DFT results

SiO2 (Fddd), +0.5% biaxial strain in the (001) plane | BLYP | CBM effective mass 0.66 m_e; vs experiment: SiO2 (amorphous): electron mass = 0.5 m_e (film, tunnelling effective mass, thermally grown thin oxide, Fowler-Nordheim tunnelling)
AlN | PBEsol | CBM effective mass 0.30 m_e
Mg4HgO5 (R-3m) | PBE | CBM effective mass 0.37 m_e
monoclinic ordered In0.5Al0.5Sb (Cm) | optB88-vdW | CBM effective mass 0.04 m_e
monoclinic La2Lu2N3F3 (Pm), +2% biaxial (001) strain at constant perpendicular cell length | r²SCAN | CBM effective mass 0.77 m_e
monoclinic CuGaW2O8 (C2/c), +1% equibiaxial strain in (100) | PBEsol | CBM effective mass 1.91 m_e
orthorhombic MgSiN2 (Pna21), under +3.6% shear between [001] and [010] | PBEsol | CBM effective mass 0.35 m_e
rhombohedral MgO (R-3m), +1.5% biaxial (0001) strain at constant perpendicular cell length | PBEsol | CBM effective mass 0.38 m_e